Crystal, Symmetry, Case, Theory, Result
Sn2O3, #12, (001)-plane biaxial strain: +1%, rVV10, ΔE vs. the undeformed cell 1.114 meV atom⁻¹; average of the two in-plane principal stresses (tension taken as positive) 1.108 GPa
LaHS2, #11, -3% [100] uniaxial strain, DFT (PBEsol), ΔE vs. the undeformed cell 3.932 meV atom⁻¹; axial stress under uniaxial loading (tensile positive) -1.898 GPa
RbKAlF5, Pmmm, +1.5% shear strain between [010] and [100], vdW-DF3-opt2, ΔE vs. the undeformed cell 0.182 meV atom⁻¹; shear stress 0.229 GPa
CaAl2C2, #164, (0001)-plane biaxial strain: -3.6%, DFT (PBEsol), ΔE vs. the undeformed cell 40.61 meV atom⁻¹; average of the two in-plane principal stresses (tension taken as positive) -14.94 GPa
ordered In2S2Te0.5Se0.5, #44, +1.5% shear deformation between [010] and [001], DFT-LDA, ΔE vs. the undeformed cell 0.286 meV atom⁻¹; shear stress 0.208 GPa
Rb2MgGeTe4, I-42m, -1.6% biaxial strain in the (100) plane, DFT (PBEsol), ΔE vs. the undeformed cell 2.361 meV atom⁻¹; average of the two in-plane principal stresses (tension taken as positive) -0.711 GPa
YScAlN3, #156, -0.8% [1-100] uniaxial strain, PET-OMAD-S (machine-learned potential), ΔE vs. the undeformed cell 0.665 meV atom⁻¹; axial stress under uniaxial loading (tensile positive) -2.394 GPa
Zn2GaPN4, I-4, "+3% biaxial strain in the (001) plane, other dimensions held", r²SCAN+D4, ΔE vs. the undeformed cell 24.60 meV atom⁻¹; average of the two in-plane principal stresses (tension taken as positive) 11.72 GPa